Computed values

La2PdCu5 in Cmcm / r²SCAN / colour CIELAB (L*): 76 / colour CIELAB (a*): 6 / colour CIELAB (b*): 1 / colour CIELAB (C*): 7